DFT results

- a-InGaZnO₄ cooled at a rate of 270 × 10¹² K/s, Ga atom (bonded to 4 O at 1.82 to 1.88 Å), melt-quench model no. 8, without defects: r²SCAN with semicore states (remark: such values missed their lab check; a learned potential made the glass) NQCC C_Q for Ga-71 15.1 MHz
- a-SiO₂ slab with 4.1 surface OH per nm², reaction [C2H3O2]* + HfCp2Me2 → Me* + [C2H3O2]Hf(C5H5)2Me (HfCp2Me2 = bis(cyclopentadienyl)dimethylhafnium) at a full inhibitor layer of acetic acid (bound by AcOH + OH* → C2H3O2* + H2O; 3.4 per nm²), less one molecule per cell,, 1.45 nm² supercell, gas pressure 10 Pa: transition-state theory on r²SCAN+rVV10 (remark: not checked against measurements; from a constrained structure, not a true saddle; one patch of a glass that a learned potential made; the slab has a lower form; the true top may be higher; with estimated vibrations) log10 of the net turnover frequency in s⁻¹ at 150 °C, neglecting competing reactions -14.4, log10 of the net turnover frequency in s⁻¹ at 250 °C, neglecting competing reactions -12.0, log10 of the net turnover frequency in s⁻¹ at 350 °C, neglecting competing reactions -10.4